Computed values

compound  space group  case  theory  remark  result
beta-gallium(III) oxide  -  Te_O, 3-coordinate O site, mean O–Ga bond length 1.91 Å, spin-only moments 1 μB (charge +1) and 0 μB (charge 0)  HISS + one-dimensional multiphonon theory with HSE06 coupling  one charge is never the lowest (negative U); other routes probably dominate; depends on where the coupling is taken; such values missed their lab check badly, and real capture can be far faster  direct multiphonon electron capture cross-section at 300 K, charge state +1 3.6e-21 cm²
gas-phase dissociative electron attachment e⁻ + AlH2(NHtBu) → AlH(NHtBu) + H⁻  -  -  B2GP-PLYP-D3(BJ)//ωB97X-D3(BJ)  not checked against measurements  thermochemical onset at 0 K 3.04 eV
bare Ru(0001)  -  reaction Ru(acac)2(CO)2 → Ru(acac)2(CO)* + CO* (Ru(acac)2(CO)2 = bis(acetylacetonato)dicarbonylruthenium), 1.57 nm² cell  optB88-vdW//r2SCAN+rVV10  not checked against measurements  reaction energy from the separated reactants to the adsorbed products, with the surface annealed -3.33 eV
the aqueous equilibrium [Ga(H2O)6]³⁺ + CH2N5⁻ ⇌ [Ga(CH3N5)(OH)(H2O)4]²⁺ + H2O  -  ligand, in any protonation state: 5-aminotetrazolate  r2SCAN-D4/SMD//B3LYP-D4 with 12 explicit outer waters  the same calculation in ωB97M-V/SMD missed its lab check; the method's mean absolute error on like measurements is 1.9 log units  log₁₀ K_bind (25 °C) 4.8
isolated neutral Ca–Lu diatomic system  -  lowest state found, referenced to the free atoms  scalar-relativistic LDA  not checked against measurements  V(r = 0.3 Å) 8130.1 eV; V(r = 0.35 Å) 5409.9 eV; V(r = 0.4 Å) 3713.9 eV; V(r = 0.45 Å) 2587.9 eV; V(r = 0.5 Å) 1840.9 eV; V(r = 0.6 Å) 1001.2 eV
amorphous HfO₂ with 6.7×10¹⁴ OH/cm²  -  reaction Hf(NMe2)4 → HfC8H24N4(H)* (in which the surface's O-H bond parts, with what it took from the surface in brackets; Hf(NMe2)4 = tetrakis(dimethylamido)hafnium) at a full inhibitor layer of trimethoxy(propyl)silane (bound by Si(nPr)(OMe)3 + H* → SiC5H13O2* + CH4O; 2.5 per nm²), at a gas pressure of 10 Pa, in a 1.19 nm² simulation cell  transition-state theory on rev-vdW-DF2//r2SCAN+rVV10  not checked against measurements; an unconfirmed saddle; one patch of a glass that a learned potential made; with estimated vibrations  kB T² d ln k/dT for the reaction from the adsorbed state at 250 °C 1.27 eV; log10 of the rate constant from the adsorbed state in s⁻¹ at 250 °C -2.4; log10 of the back-reaction rate constant in s⁻¹ at 250 °C 11.6; log10 of the gross forward rate per site in s⁻¹ at 250 °C, not corrected for the reverse reaction -12.9
*CH₃NCH₂ → *CH₃NCH + *H on CoSi₂(111) (Si-terminated)  -  -  harmonic transition-state theory on optB88-vdW//rev-vdW-DF2  the same calculation in rev-vdW-DF2 missed its lab check on barriers  log₁₀ of the forward rate constant kf (s⁻¹) at 200 °C 6.4; log₁₀ of the forward rate constant kf (s⁻¹) at 300 °C 7.8; log₁₀ of the forward rate constant kf (s⁻¹) at 400 °C 8.7; log10 of the backward rate constant in site⁻¹ s⁻¹ at 300 °C and unit coverages 5.9; log10 of the reaction probability per gas-surface collision at 300 °C 0.0
quartz (silica)  P3₂21  Zr_Si, charge -1, spin 1/2, about C2 symmetry, nucleus: Zr with 4 O at 2.00 to 2.02 Å, part of the defect and with the most spin  PBEsol on HSE06 geometries  a lower, rearranged state exists  net unpaired spin inside the atomic Voronoi polyhedron 0.522 electrons
cubic zinc-blende Al₀.₇₅Sc₀.₂₅N with 8.33% of the cations substituted by Lu  -  zero stress, one Al₃₂Sc₁₂Lu₄N₄₈ special quasirandom structure (SQS)  HSE06 on r2SCAN+rVV10 geometries  this method missed its lab check  calculated band gap Eg (counting any defect levels) 3.9 eV
LiCu2Si  Fm-3m  -  r2SCAN with spin–orbit coupling  not checked against measurements  spin-summed Fermi surface area 33.5 Å⁻²; Fermi velocity averaged over the Fermi surface 11.2 ×10⁵ m/s; g(EF), electronic density of states per atom at the Fermi level 0.217 states/(eV atom)
gas-phase reaction Ir(MeCp)(C2H4)2 + H2 → IrH(C2H4)2 + MeCpH  -  -  ωB97M-V//PBE0-D3(BJ)  not checked against measurements  ΔH(298 K) of reaction 196.5 kJ/mol; reaction Gibbs energy, ΔrG, at T = 298 K and p = 1 bar 171 kJ/mol; reaction Gibbs energy, ΔrG, at T = 500 K and p = 1 bar 154 kJ/mol; reaction Gibbs energy, ΔrG, at T = 700 K and p = 1 bar 137 kJ/mol
adsorbed MoO(C₆H₆) on Mo(110) with preadsorbed O at 10.7 atoms/nm²  -  surface cell area 1.12 nm²  r2SCAN+rVV10//rev-vdW-DF2  the same calculation in rev-vdW-DF2 missed its lab check on clean surfaces; the layer rearranges into a higher form than its reference, and a lower one may exist; the layer has a lower arrangement that the search missed; it binds differently on the clean surface  shift in adsorption energy vs. the clean surface (positive if weaker) 1.23 eV
O vacancy near the interface of SiO₂ on polar 4H-SiC surfaces  -  0.4 Å into the amorphous SiO2 from interface 2, the C face, (000-1), of 4H-SiC against SiO2, total charge 0, reaction: Si-C + H2 → Si-H + H-C  HISS  one path at one site in one model; not checked against measurements  EIS relative to neutral site + H₂(g) 0.65 eV; energy at the top of the minimum-energy path relative to the unreacted neutral site and isolated H₂ 1.61 eV; energy of the reaction-path end point relative to the neutral site and H₂ at infinite separation -1.35 eV
hole-induced peroxide defect (self-trapped holes, net charge +2) in amorphous In-Ga-Zn oxide of atomic ratio In:Ga:Zn = 3:2:1  -  on atoms within a few Å of an O site at the top of the valence band, originally bonded to Zn at 1.90 Å, Ga at 1.90 Å, Zn at 1.97 Å, In at 2.18 Å, Fermi level at the conduction band minimum, against the perfect film  HSE06 hybrid DFT  a learned potential made the glass; not checked against measurements, and a related check on crystals missed; one site in one model  defect formation energy, q = +2 3.03 eV
the gas-phase dissociative ionization e⁻ + FeF → Fe + F⁺ + 2 e⁻  -  -  B2GP-PLYP-D3(BJ)//ωB97X-D3(BJ)  not checked against measurements; a ground state's spin is unsure  thermochemical onset at 0 K 21.96 eV
free-standing (010) slab of polar orthorhombic (Pca21) Hf₀.₅Zr₀.₅O₂ with 6 cation layers  -  polar axis: c, ordering: alternate Hf and Zr planes, adsorbate loading per face: 3 H₂O per 27 Å²  r2SCAN+rVV10  not checked against measurements  σ_surf along the 5.06 Å cell vector (tension-positive convention) -0.79 N/m; surface stress τ transverse to the 5.06 Å unit-cell edge (τ > 0 tensile) -0.46 N/m; absolute off-diagonal component of the surface stress tensor, with one axis along the 5.06 Å cell edge 0.44 N/m
reaction Ni(tmeda)Cl2* + SiI3* → Ni(tmeda)Cl* + SiClI3* on Ni-terminated δ-Ni2Si(100) (axes b < a < c)  -  tmeda: tetramethylethylenediamine  r2SCAN+rVV10//rev-vdW-DF2  the same calculation in rev-vdW-DF2 missed its lab check; close to its periodic image, so may depend on the cell's size; only an estimate, as no saddle converged; further bonds break past the saddle  reaction barrier referenced to the separately adsorbed reactants 1.18 eV
amorphous gallium-zinc oxide (1:1 Ga:Zn)  -  Zn atom (bonded to 4 O; 2.62 Å from the defect) at interstitial H (charge -1; as H on metal; nearest metals Zn at 1.6 Å, Ga at 2.6 Å, Zn at 2.6 Å, Zn at 3.0 Å and Ga at 3.1 Å)  r2SCAN meta-GGA  not checked against measurements; a learned potential made the glass; usually not the lowest form at this charge; without the cell's charged background, about 0.2 eV higher per unit of positive charge; with the core hole its sign may differ  initial-state Zn 1s core-level shift (CLS) from the mean Zn binding energy in the defect-free film 0.08 eV; defect-induced initial-state shift in the Zn 1s binding energy of the same atom -0.03 eV
clean (110) surface of tungsten  -  AlCl3 adsorbed on a full inhibitor layer of (dimethylamino)trimethylsilane (bound by SiMe3(NMe2) → SiC5H14N* + ½ H2; 2.0 per nm²), less one molecule per cell,, 1.48 nm² supercell  r2SCAN+rVV10  not checked against measurements  molecular E_ads, negative for exothermic adsorption -3.12 eV
Hf₅Si₃ (hafnium silicide)  P6₃/mcm  r2SCAN-optimized geometry  LAK  -  Fermi velocity averaged over the Fermi surface 4.44 ×10⁵ m/s
gas-phase fragmentation [Mo(C₂H₄)]⁺ → Mo⁺ + C₂H₄  -  -  ωB97M-V//ωB97X-D3(BJ)  not checked against measurements  energy of dissociation at 0 K 1.37 eV
an interstitial O2 molecule in amorphous InGaZnO4 (cooled at 3 K/ps)  -  -  r2SCAN meta-GGA  a learned potential made the glass; not checked against measurements, and a related check on crystals missed  s.d. of the 0/-2 charge transition level (CTL) among sites beside voids 0.16 eV; s.d. of the 0/-1 charge transition level (CTL) among sites beside voids 0.18 eV; s.d. of the -1/-2 charge transition level (CTL) among sites beside voids 0.22 eV
gas-phase ligand exchange Ru(C2H5)Cp(CO)2 + AlH3 → RuHCp(CO)2 + AlH2(C2H5)  -  -  r2SCAN-D4//ωB97X-D3(BJ)  not checked against measurements  molar reaction enthalpy ΔrH at T = 298 K -58.3 kJ/mol
the reactant complex of the gas-phase silylation IrCl3 + SiH4 → Ir(SiH3)Cl2 + HCl  -  triplet  ωB97X-D3(BJ)  -  H-Cl internuclear distance for the bond formed in going from reactants to products 2.63 angstrom; bond order (Mayer) of the H–Cl bond formed on going from reactants to products 0.00